1. As1 Ge1 Ni1 Zr1 (P4/nmm), (100)-oriented surface, film thickness 5.6 Å: GAM (remark: doubtful: it includes the strain energy of another functional's geometry) surface formation energy 1.45 J m-2
2. PtSSe (R-3m), sheet, 1 layer: r2SCAN+rVV10 (remark: doubtful) electron affinity χ 4.13 eV
3. As2 Pd1 Zr1 (P4/nmm), (101)-oriented surface, film thickness 14.2 Å: PBEsol vacuum work function 4.82 eV
4. Hf2 N3 Sr1 (C2/m), P_N (4-fold site), site fraction 1/15: HSE06 mean density of states in a window of roughly ±0.4 eV centred on EF 0.225 states/eV per atom
5. Ag3 O8 Pd1 Sc3 (C2/m): r2SCAN cell parameter a 10.95 angstrom, b lattice parameter 6.285 angstrom, c-axis length 7.522 angstrom
6. Cd3 Hg3 Se2 Te4 (P1): WC theoretical widest band gap in the vicinity of the Fermi level 0.297 eV, theoretical highest occupied to lowest unoccupied eigenvalue gap 0.297 eV
7. SnGe11 (P-4m2), neutral Ge vacancy (site 4 of 6), 24-atom cell: vdW-DF2 theoretical highest occupied to lowest unoccupied eigenvalue gap 0.000 eV
8. diyttrium triselenide (C2/c), (010)-oriented surface, film thickness 12.0 Å: mBEEF (remark: doubtful: it includes the strain energy of another functional's geometry) surface formation energy 0.40 J m-2